Computed values

At the rev-vdW-DF2 level, the band of the Si-O stretch of OH bonded to Si (mixed with the bend of OH bonded to Si; motion of the slab's own bonds; the lower in wavenumber of 2 such; 2 modes per cell) at the reacting site after the step O-Hf(C5H5)(OH)2* + H2O → O-Hf(OH)3* + CpH (earlier: HfCp(NMe2)3 binds at O-H and loses NMe2 as HNMe2, then H2O replaces the grafted group's NMe2 with OH, releasing HNMe2 (twice)) on α-cristobalite SiO2(101) with 4.9 single silanols per nm² (1.6 nm² cell) (remark: not checked against measurements; the product may have lower forms) shows an IR band intensity per simulation cell (electric field along the surface normal) of 150 km/mol.

At the r²SCAN on HSE06 geometries level, the N–As complex (NO–AsGe) in rutile germanium dioxide (space group P4<sub>2</sub>/mnm) (charge +1, spin 1/2, about Cs symmetry, nucleus: O with 1 As at 1.86 Å and 2 Ge at 1.93 Å, 2.63 Å from the atom with the most spin, mean of 2 alike) (remark: in a test radical the isotropic part was over 25% off the all-electron value) shows a ¹⁷O A<sub>iso</sub> of -7.49 MHz and an axial component of the ¹⁷O hyperfine tensor, (A∥ − A<sub>iso</sub>)/2 of -5.19 MHz.

According to PBEsol ΔSCF on r²SCAN+rVV10 geometries, a surface Hf atom (bonded to 6 O; 1.7 Å below the adsorbate-free surface's top heavy atom) beside adsorbed atomic O on aminated m-HfO<sub>2</sub>(001) with 3.8 bridging NH<sub>2</sub>/nm² and 3.8 bridging OH/nm² (adsorbed at an areal density of 0.95/nm²) (remark: its lab check passed, but had no case like this; the surface is metastable, as it has a lower form; at best metastable, as a reacted form is lower; a bond of the surface opens; less sure for a transition metal in a compound) has a Hf 4f7/2 core-level shift with respect to the substrate line of 0.09 eV.

According to r²SCAN on HSE06 geometries, the S–Pt complex (SSi–PtSi) in diamond cubic silicon (charge 0, spin 1, about C3v symmetry, nucleus: Si with 4 Si at 2.35 to 2.36 Å, 5.81 Å from the atom with the most spin, mean of 3 alike) (remark: the ground state is unsure; sensitive to the k-mesh) has a spin density integrated over the atom's Voronoi cell of 0.009 electrons.

At the r²SCAN+rVV10 level, a gain peak (mostly the Si-H stretch of SiH bonded to two Ge) in the infrared difference spectrum (after less before, reacting groups only, field normal to the surface, 20 cm-1 line width) of the step Cl* + H* → HCl(g) (with both atoms from the first of two neighbouring top atoms that aren't dimerised (SiH-Cl and SiH-H); each site atom also has an outer H) on otherwise H-terminated Ge(001)(2×1) capped by a single Si layer (simulation cell of 2.6 nm²) (remark: not checked against measurements; the product may have lower forms) shows an increase in infrared intensity per cell (equivalent single line of the same height) of 15 km/mol.

At the optB88-vdW//rev-vdW-DF2 level, RuCp2 adsorbed on Ru(10-15) precovered with 8.9 O per nm² (1.69 nm² cell) (remark: the same calculation in rev-vdW-DF2 missed its lab check on clean surfaces; the layer rearranges into a higher form than its reference, and a lower one may exist; an adsorbate's ring lies on the surface, and has nearly left its metal; the layer has a lower arrangement that the search missed; the search may have missed a lower arrangement of the layer) shows an adsorbate binding energy (negative = attractive) of -2.18 eV.

According to B3LYP-D4/C-PCM, the second intermediate in the aqueous cleavage of the Ge-Ge bond of GeH3-GeH3 (a cluster model of germanium) by F⁻ with NH4⁺ (3 further explicit waters, etchant at 1 mol/L, its parts already together, direct path with no adduct; at this point: with the bond broken and a new group on the center) has a Ge(central)–Ge(leaving) bond length of 4.456 Å.

At the r²SCAN+rVV10//rev-vdW-DF2 level, CH3CH(CH3)NCHCH3 adsorbed on Co/Si-terminated CoSi2(110) (remark: the same calculation in rev-vdW-DF2 missed its lab check on binding energies) shows a Gibbs free energy change on adsorption (harmonic) at 200 °C and 10 Pa of -0.42 eV, a Gibbs free energy change on adsorption (harmonic) at 300 °C and 10 Pa of -0.13 eV and a Gibbs free energy change on adsorption (harmonic) at 400 °C and 10 Pa of 0.16 eV.

According to HSE06 on r²SCAN geometries, an In atom (bonded to 5 O; 3.94 Å from the defect) at interstitial H (charge +1; as a hydroxyl; nearest metals In at 2.6 Å, In at 2.6 Å, In at 2.9 Å, In at 3.4 Å and In at 3.5 Å) in amorphous indium-zinc oxide (2:1 In:Zn) (remark: such values missed their lab check, which had only other elements; a learned potential made the glass) has a C_Q(¹¹⁵In) of -165 MHz.

According to r2SCAN, Pt migration by the vacancy mechanism in HfC (space group Fm-3m) (on Hf's site, paired with a vacancy of Hf, rich limits set by the pure elements or spontaneous vacancies, ignoring other compounds) (remark: this method missed its lab check; an upper bound; diffusion in real samples may be far faster) has a diffusion activation energy at the equilibrium vacancy concentration under Hf-rich conditions of 12.21 eV and a diffusion activation energy at the equilibrium vacancy concentration under C-rich conditions of 10.77 eV.

At the r²SCAN+rVV10 level, 180° domain wall on (100) in ferroelectric orthorhombic Pca2_1 HfO<sub>2</sub> with Nb substituted for Hf at the wall (reversed-tetragonal wall with registered polar layers, Q = +1, defect located at (0, 0, 0) in the non-polar parent's cell, one defect per 51 Å² of domain wall, DW motion with oxygen crossing the cation layer) (remark: not checked against measurements; uncorrected for its images' field, which can attract the wall) shows an activation energy of the single wall step that crosses the defect, taken in the easier direction of 0.137 eV, an activation energy for the domain wall to step through the defect (harder direction) of 0.197 eV, a highest overall energy barrier for domain-wall motion past the defect in the easier direction of 0.190 eV and a maximum cumulative energy rise as the domain wall passes the defect, harder direction of 0.197 eV.

At the r²SCAN+rVV10//rev-vdW-DF2 level, transfer of the CH<sub>3</sub>NC(CH<sub>3</sub>)NCH<sub>2</sub> ligand from adsorbed Cu(CH<sub>3</sub>NC(CH<sub>3</sub>)NCH<sub>2</sub>) to the Cu(111) surface, giving Cu* and CH<sub>3</sub>NC(CH<sub>3</sub>)NCH<sub>2</sub>* (remark: the same calculation in rev-vdW-DF2 missed its lab check) shows a reaction barrier measured from the adsorbed reactant of 0.31 eV.

At the harmonic transition-state theory on r²SCAN+rVV10//rev-vdW-DF2 level, the reaction (MeCp)* → cyclo[C(CH<sub>2</sub>)CHCHCHCH]* + H* on Ir(100) (remark: the same calculation in rev-vdW-DF2 missed its lab check on barriers) shows a 200 °C forward rate constant, log10(k/s⁻¹) of 8.0, a 300 °C forward rate constant, log10(k/s⁻¹) of 8.8, a 400 °C forward rate constant, log10(k/s⁻¹) of 9.3 and a log10 of the site-normalized backward rate constant in s⁻¹ at unit coverages, 300 °C of 3.4.

At the ωB97M-V/SMD//B3LYP-D4 level, the oxidation by aqueous H<sub>2</sub>O<sub>2</sub> of the Si–Si bond in silicon modeled as a SiH(SiH<sub>3</sub>)<sub>2</sub>–SiH<sub>3</sub> cluster (alternative to the lowest reaction path found, via single-step oxidation, 4 extra explicit waters, c(etchant) = 1 mol/L) (remark: this method missed its lab check) shows a Gibbs free energy barrier at 25 °C (largest rise from the reactants or any preceding minimum) of 136.1 kJ mol⁻¹.

At the RPBE level, diffusion of the interstitial C in bulk NiAl (remark: the same calculation in r2SCAN missed its lab check) shows a migration energy of 0.41 eV.

According to HISS + one-dimensional multiphonon theory with HSE06 coupling, the vacancy–S complex (VSi–SC) in 4H-silicon carbide (hk pair with h on the C sublattice and k on the Si sublattice, net magnetic moment 2 μB when the charge is 0 and 1 μB when it is -1) (remark: the spin is unsure; from an extrapolated curve; other routes probably dominate; such values missed their lab check badly, and real capture can be far faster) has a direct MPE hole capture cross section at 300 K (initial charge -1) of 7.6e-23 cm².

According to PBEsol on r²SCAN geometries, Fe hopping between interstitial positions in dimolybdenum carbide (Mo<sub>2</sub>C) (space group Pbcn) (setting with a shortest and b longest) has a magnetic moment of Fe in the lowest-energy state of 0 Bohr magnetons.

According to ωB97M-V//r²SCAN+rVV10, the reaction Sr(OCH3)* + F* + Si(CH3)3(OCH3)(g) → Sr(OCH3)2* + SiF(CH3)3(g) at a top Sr atom (originally bonded to 7 F) on SrF<sub>2</sub>(111) slab (cell area 1.29 nm²) (remark: not checked against measurements) has a reaction energy ΔE for taking up the ligand of 0.35 eV.

According to HSE06 on r²SCAN geometries, an O atom (neighbours Ga at 1.85 Å (which has 4 O), Ga at 1.88 Å (3 O), In at 2.37 Å (6 O), In at 2.62 Å (6 O); 3.55 Å from the defect) at an O vacancy holding one H (charge 0; as H on metal; the missing O was bonded to 3 Ga; nearest metals Ga at 1.7 Å, Ga at 1.9 Å, Ga at 2.2 Å, Ga at 3.0 Å and Zn at 3.4 Å) in amorphous InGaZnO<sub>4</sub> quenched at 3 K/ps (remark: not checked against measurements; a learned potential made the glass; this form is never the stable one in HSE06) has an isotropic component of the ¹⁷O hyperfine tensor of -46.2 MHz, a smallest-magnitude principal component of the oxygen-17 hyperfine interaction of -34.3 MHz, a ¹⁷O hyperfine coupling A<sub>yy</sub> (intermediate-magnitude principal value) of -34.8 MHz and a ¹⁷O hyperfine principal value (largest in magnitude) of -69.5 MHz.

According to PBEsol ΔSCF on r²SCAN+rVV10 geometries, a surface O atom (bonded to H and 3 In; 0.8 Å below the adsorbate-free surface's top heavy atom) beside reacted HCOOH (split into CHO2 (on In) and H (on O)) on fluorinated bixbyite In2O3(111), with 3.4 bridging F per nm² (coverage 0.56 per nm²) (remark: its lab check passed, but had no case like this; other products may be lower) has a BE(O 1s) relative to E<sub>vac</sub> of the surface prior to adsorption (single-line experimental calibration) of 537.98 eV and an O 1s core-level shift with respect to the substrate line of 2.39 eV.

According to r²SCAN+rVV10, a neutral S atom on Si's site in clean Si(001)-2×1 with its top two layers of Ge (surface supercell of 2.36 nm²) (remark: includes a rearrangement of the surface) has a mean bond length of S to its host neighbors in the fourth layer below a dimer row of 2.29 Å.

At the r2SCAN level, the La–F complex (LaZr–FO) in HZO (HfZrO<sub>4</sub>) (space group Pc) (ordered alloy, ground-state structure in each charge state) (remark: not checked against measurements) shows a minimum principal component of the elastic dipole tensor for q = 0 (positive = expansive) of 14.4 eV, an intermediate eigenvalue of the elastic dipole tensor in charge state 0 (positive for lattice expansion) of 15.6 eV and a largest eigenvalue of the defect force-dipole tensor at charge 0 (positive when the defect expands the lattice) of 23.1 eV.

At the r²SCAN on r²SCAN+rVV10 geometries level, an N atom (in C4H12N2Sb; bonded to 2 C and Sb; accepting an H bond from O; one of 2 alike) of the adsorbed product of the step O-H* + Sb(NMe2)3 → O-Sb(NMe2)2* + HNMe2 on hydroxylated α-Al2O3(0001), with 15.3 bridging OH per nm² (coverage 0.73 per nm²) (remark: the product may have lower forms) shows a Q<sub>Bader</sub> of N (ground state) of -1.28 e and a full span of initial-state N 1s XPS shifts within the set of like atoms (highest − lowest) of 0.11 eV.

According to r²SCAN-D4/SMD//B3LYP-D4, the reaction of Si(OH)<sub>2</sub>F-OH with HF and H<sub>3</sub>PO<sub>4</sub> in water that cleaves its Si-O bond (associative mechanism, 3 additional explicit waters, preformed etchant complex at 1 mol/L) (remark: this method missed its lab check) has a Gibbs free energy barrier at 25 °C (largest rise from the reactants or any preceding minimum) of 32.4 kJ mol⁻¹ and a log10 of the pseudo-first-order Eyring rate constant per bond in s⁻¹ at 25 °C and 1 mol/L preassociated etchant of 7.1.

According to PBEsol (partly with r²SCAN force constants) + T-matrix and Boltzmann transport, a Ga dopant on a Sn site (GaSn) in tetragonal rutile tin dioxide (defect charge +1, conc. 1E20 cm-3, w/o free-carrier scattering, directional avg.) (remark: the same calculation in r2SCAN missed its lab check on dopants that give free carriers; the defect's scattering is probably a little low) has a lattice thermal conductivity κ<sub>L</sub> at 300 K including only the force-constant perturbation of the defect of 25.0 W/mK.

At the DD-PBE0 on HSE06 geometries level, a Mn dopant on a La site (MnLa) in hexagonal lanthanum oxide (space group P-3m1) (charge +1, spin 3/2, about Cs symmetry, nucleus: La with 7 O at 2.35 to 2.71 Å, 4.02 Å from the atom with the most spin, mean of 2 alike) (remark: hardly checked against measurements for such a metal; this charge is never the stable one; the isotropic part lacks core polarization) shows a ¹³⁹La isotropic hyperfine coupling constant of 6.91 MHz and a ¹³⁹La dipolar hyperfine term A<sub>dip</sub> (A∥ = A<sub>iso</sub> + 2A_dip) of 0.82 MHz.

At the ωB97M-V/SMD//B3LYP-D4 level, the aqueous reaction Si(OH)<sub>3</sub>-NHSiH<sub>3</sub> + HF<sub>2</sub>⁻ (Si–N scission, SiN_x cluster model) (plus 6 explicit H2O, etchant conc. 1 M, proceeding associatively) (remark: this method missed its lab check) shows an electronic energy of the reactant complex relative to the isolated reactants of -49.4 kJ mol⁻¹, an electronic energy of transition state 1 (silicon–fluorine bond formation) referenced to the infinitely separated reactants of -19.1 kJ mol⁻¹, an electronic energy of the intermediate adduct with respect to the isolated reactants of -75.4 kJ mol⁻¹, a second-step (Si–N bond scission) transition-state electronic energy relative to the reactants at infinite separation of -53.7 kJ mol⁻¹ and an E<sub>el</sub>(product complex) − E<sub>el</sub>(separated reactants) of -82.3 kJ mol⁻¹.

At the r²SCAN ΔSCF on r²SCAN+rVV10 geometries level, an N atom (in C10H24N3W; bonded to C and W, and to Mo of the surface) of reacted W(NtBu)2(NMe2)2 (split into C10H24N3W (on Mo) and C2H6N (on Mo)) on bare Mo(110) (coverage 0.65 per nm²) (remark: not checked against measurements; other products may be lower) shows a core-level N 1s binding-energy shift (relative to N bonded to C and W in gaseous W(NtBu)2(NMe2)2, after adding the adsorbate-free surface's work function) of -0.14 eV, an initial-state part of the N 1s shift (relative to N bonded to C and W in gaseous W(NtBu)2(NMe2)2, after adding the adsorbate-free surface's work function) of 2.09 eV and a final-state (screening) part of the N 1s shift (relative to N bonded to C and W in gaseous W(NtBu)2(NMe2)2, after adding the adsorbate-free surface's work function) of -2.23 eV.

According to r²SCAN+rVV10 on rescaled rev-vdW-DF2 geometries, N in a subsurface interstitial site below the Si-terminated (10-11) face of MoSi<sub>2</sub> in its hexagonal form (N adlayer at 9.8 at./nm² (7 at./cell), most weakly held atom buried at its energetically preferred site no more than 2.15 Å down, rest of the layer still on the surface) (remark: the same calculation in rev-vdW-DF2 missed its lab check on pure metals; the layer reconstructs the surface, and other reconstructions may be lower; a whole plane shifted sideways, so it may depend on the slab's size) has a ΔE relative to on-surface N of -0.09 eV.

According to LAK on r²SCAN geometries, an O atom (bonded to 2 In and 1 Ga; 2.75 Å from the defect) at an O vacancy holding one H (charge -1; as H on metal; the missing O was bonded to 4 In; nearest metals In at 1.6 Å, In at 2.0 Å, In at 2.3 Å, In at 2.7 Å and In at 3.8 Å) in amorphous In-Ga-Zn-O (In:Ga:Zn = 4:1:1) (remark: such values missed their lab check; a learned potential made the glass; it may ionize in a larger cell; metals trap two of the electrons, and in HSE06 such forms are almost never as stable as charge +1) has a nuclear quadrupole coupling constant C_Q of ¹⁷O of 5.27 MHz.

According to r2SCAN, the H–Zn complex (H<sub>i</sub>–Zn<sub>Ga</sub>) in cubic gallium arsenide (charge 0, C3v symmetry, local vibrational mode: the highest of 2, mainly a stretch of As-H) (remark: rough, as the stretch pulls hard on its neighbours) has a Δω<sub>harm</sub> (H→D at the defect) of -637.0 cm-1 and a harmonic H/D frequency ratio with the defect's H replaced by D of 1.407.

At the HSE06 + transition-state theory with a kT/h prefactor level, an Al dangling bond (backed by three N) near the interface of Si3N4 on the polar faces of Al0.25Ga0.75N (0.7 Å into the Al0.25Ga0.75N from interface 1, the metal face, (0001), of Al0.25Ga0.75N against Si3N4, total charge 0, reaction: Al-H → bare Al + H on a nearby anion) (remark: one path at one site in one model; not checked against measurements) shows an order of magnitude, log10(k/s⁻¹), of the forward rate with zero-point vibrational energy correction at 125 °C of -15.0 and an order of magnitude, log10(k/s⁻¹), of the forward rate with zero-point vibrational energy correction at 400 °C of -3.4.